Calculated properties

Compound & System & Theory & Remark & Result \\
\hline
rock-salt MgO & nearest-neighbor $\mathrm{B_{Mg}}$–$\mathrm{F_{O}}$ pair, charge +1, spin 1/2, about Cs symmetry, nucleus: O with 6 Mg at 2.04 to 2.13 Å, 4.19 Å from the atom with the most spin, mean of 2 alike & DFT-HSE06 & - & ¹⁷O principal hyperfine coupling constant (smallest in magnitude) -4.52 MHz; ¹⁷O HFC principal value A$_{ii}$ (second largest in magnitude) -4.54 MHz; ¹⁷O HFC principal value A$_{ii}$ (greatest in magnitude) -5.64 MHz; core-polarization contribution to the ¹⁷O isotropic hyperfine coupling constant 0.13 MHz \\
hydroxylated hexagonal La2O3(0001), with 10.0 OH per nm² & O atom (bonded to H and C, and to La of the surface; donating an H bond to O) of intact adsorbed hexafluoroacetylacetone (enol), coverage 0.83 per nm² & HSE06 ΔSCF on r²SCAN+rVV10 geometries & not checked against measurements; one of several forms of this termination; the surface is metastable, as it has a lower form; a bond of the surface opens; a little less sure, as it converged slowly & O 1s CLS relative to the O bonded to H and C in gas-phase hexafluoroacetylacetone (Hhfac) -4.17 eV \\
gas-phase ion-pair formation e⁻ + MoCl2(NMe2) → MoCl2⁻ + NMe2⁺ (rearranged) + e⁻ & - & CCSD(T)//ωB97X-D3(BJ) & not checked against measurements & E$_{th}$ (thermochemical, 0 K) 6.80 eV \\
2H-MoTe2 (P63/mmc) with Re on 2% of the Mo sites (2.6×10²⁰ cm⁻³) & bulk layered crystal, periodic array of neutral dopants, at the undoped r2SCAN+rVV10 lattice, site symmetry mm2, no spin-orbit coupling & r²SCAN on r²SCAN+rVV10 geometries & not checked against measurements; another form is close in energy, and other methods may prefer it; other states lie between the host-like edges & theoretical ΔE$_{g}$ on doping (host-like band edges) 0.008 eV \\
bixbyite O$_{3}$Y$_{2}$ & $\mathrm{F_{O}}$ center, μ$_{tot}$(q = 0) = 1 μB, μ$_{tot}$(q = -1) = 0 μB, q = -1 in a metastable atomic configuration & HISS & a lower electronic state was found; the host also self-traps holes; such values missed their lab check & vertical PL energy, valence band hole captured by the defect at q = -1 5.31 eV \\
HCHO on Cp-precovered Ir(111) (1.9 Cp/nm²) & slab cell with a surface area of 1.61 nm² & rev-vdW-DF2 & this method missed its lab check on clean surfaces; the layer has a lower arrangement that the search missed & adsorption energy, with more negative values meaning stronger binding -1.03 eV \\
gallium zinc oxide (amorphous, 1 Ga per 1 Zn) & O atom (bonded to 2 Ga and 2 Zn; 3.05 Å from the defect) at an O vacancy (charge 0; the missing O was bonded to 1 Ga and 2 Zn; nearest metals Ga at 1.4 Å, Zn at 1.5 Å, Zn at 1.8 Å, Ga at 3.3 Å and Ga at 3.4 Å) & HSE06 on r²SCAN geometries & such values missed their lab check; a learned potential made the glass & ¹⁷O quadrupolar coupling constant C_Q -3.33 MHz \\
polar orthorhombic (Pca21) Hf0.5Zr0.5O2 with Ho on 18.8% of the cation sites and compensating vacancies on 4.69% of the O sites & stress-free, one quasi-random Hf13Zr13Ho6O61 cell & r²SCAN+rVV10 & the polar phase is strongly distorted; a more distorted form of the stress-free polar phase is lower & mean Bader net atomic charge on holmium 2.20 e; mean Bader net atomic charge on hafnium 2.72 e; mean Bader net atomic charge on zirconium 2.68 e; mean Bader net atomic charge on oxygen -1.37 e \\